V_O near the Al$_{2}$SiO$_{5}$/GaN(0001) interface, 1.5 Å into a-Al$_{2}$SiO$_{5}$, interface 2 = N-face (000$\bar{1}$) GaN in contact with Al$_{2}$SiO$_{5}$, site bonded to 2 Al + 1 Si by HSE (remark: one site in one model; this method missed its lab check) → isotropic Si-29 hyperfine coupling constant of the atom with the largest spin density, charge state +1 -370.2 MHz